Calculated properties

Ba2Cu2HfS5 (C2/m) by r2SCAN+rVV10 => E$_{form}$ -1.74 eV/atom
HfPd2Cu (P4/mmm) by mBEEF => E$_{form}$ -0.56 eV/atom
NaGaHfTe4 (Cm) by OFR2 (remark: doubtful: it includes the strain energy of another functional's geometry) => E$_{form}$ -0.65 eV/atom
tetragonal Ba$_2$CuH$_6$ (I4/mmm) by OFR2 => E$_{form}$ -0.39 eV/atom
monoclinic Mo$_2$V (P2$_1$/m) by MS0 => E$_{form}$ -0.11 eV/atom
tetragonal Ca$_2$CdGe$_3$Pt$_4$ (P-4m2) by r²SCAN => E$_{form}$ -0.78 eV/atom
cubic TaTiW$_2$ (Fm-3m) by RPA@r2SCAN => E$_{form}$ 0.03 eV/atom
orthorhombic Co$_2$RuSi$_3$Ti$_3$ (Amm2) by BLYP => E$_{form}$ -0.64 eV/atom